DFT results

compound & space group & case & expt. & theory & remark & result \\
\hline
hafnium titanate (HfTiO$_4$) & Pmma, no. 51 & niobium replacing titanium (NbTi), 1/4 substitution & - & DFT-r2SCAN & - & a 3.925 Å; b-axis lattice constant 3.907 Å; lattice parameter c 10.08 Å; mean distance between the dopant and its 6 nearest neighbours 2.000 Å; relative variation of the volume per atom 1.827 % \\
ZrTa$_2$C$_3$(0 0 1) surface & Immm, no. 71 & film thickness 9.6 Å & - & PET-OMat-S (machine-learned potential) & - & surface formation energy 3.42 J/m^2 \\
ThAg$_2$(10$\bar{1}$1) surface & P6/mmm, no. 191 & film thickness 10.3 Å & - & DFT-r2SCAN & - & avg. NN distance r$_{NN}$ 2.914 Å; extent of the slab's atomic coordinates along the surface normal 8.402 Å; minimum distance between any two atoms 2.784 Å \\
Ga$_2$TeSe & P$\bar{6}$m2, no. 187 & - & - & MACE-MPA-0+D3(BJ) (machine-learned potential) & - & formation enthalpy -0.45 eV per atom \\
MoRu(11$\bar{2}$0) surface & P$\bar{6}$m2, no. 187 & film thickness 9.7 Å & - & PET-MAD-S 1.6 (machine-learned potential) & - & surface formation energy 2.83 J/m^2 \\
zincblende cadmium telluride(1 1 0) surface & F$\bar{4}$3m, no. 216 & film thickness 13.9 Å & bulk CdTe (F-43m): band gap 1.45 eV (bulk) & DFT-HSE06 & - & calculated E$_{gap}$ 2.07 eV \\
Ge$_5$SSe$_2$Te$_2$(0 1 0) surface & Cm, no. 8 & film thickness 8.0 Å & - & DFT-HSE06 & - & calculated min. direct gap 1.110 eV \\
Fe$_3$Ni & Cmmm, no. 65 & - & - & DFT-PBEsol & doubtful & a 2.883 Å \\
hcp Ru & P63/mmc & (0001) surface, 10.7 Å film & - & DFT-PBEsol & doubtful: it includes the strain energy of another functional's geometry & surface formation energy 3.13 J/m^2 \\
α-GeTe & R3m & (11-20) surface, 8.4 Å film & - & DFT (LDA) & - & surface formation energy 0.42 J/m^2 \\
InGaPAs(11$\bar{2}$0) surface & R3m, no. 160 & film thickness 8.3 Å & - & DFT-PBE & - & avg. NN distance r$_{NN}$ 2.440 Å; extent of the slab's atomic coordinates along the surface normal 6.804 Å; minimum distance between any two atoms 2.344 Å \\
InGa$_2$AlO$_6$ & Cm, no. 8 & - & - & DFT-PBEsol & - & calculated largest gap near E$_F$ 1.921 eV; calculated E$_{LUMO}$ − E$_{HOMO}$ 1.921 eV \\